Calculated properties

Al4 Mn1, slab cut parallel to the (110) plane, film thickness ~9 Å, {210}-oriented with respect to the parent cubic axes | optPBE-vdW | total magnetic moment per atom 0.4 Bohr magnetons per atom
Cr2 Rh3 Zn1(110) slab (P4/mmm, tetragonal), 8.5 Å thick film | HSE06 | total magnetic moment per atom 1.1 Bohr magnetons per atom
Fe1 Sc4 Zn3(110) slab (P4/mmm, tetragonal), 9.1 Å thick film | r²SCAN | total magnetic moment per atom 0.1 Bohr magnetons per atom
RuPd8 (I4/mmm) | LDA | total magnetic moment per atom 0.2 Bohr magnetons per atom
Gd1 Nb1 O4(010) slab (P2/c, monoclinic), 10.9 Å thick film | mTASK | total magnetic moment per atom 1.2 Bohr magnetons per atom
MnFe3Co2 (Cmmm), (100) surface, 7.9 Å film | SOGGA | total magnetic moment per atom 2.5 Bohr magnetons per atom
Mg4MnCd3S4Te4 (Cm) | r²SCAN | total magnetic moment per atom 0.3 Bohr magnetons per atom
Fe2 Ni2 Pd1 Pt1(101) slab (P4/mmm, tetragonal), 5.1 Å thick film | r²SCAN | total magnetic moment per atom 1.5 Bohr magnetons per atom